Computed values

HfZr3V4Sn4 in Amm2, orthorhombic was studied in SevenNet-0 (machine-learned potential) (remark: doubtful: it relaxed to a cell whose proportions differ from the given one's by over 8%), where its bulk modulus equals 84 GPa.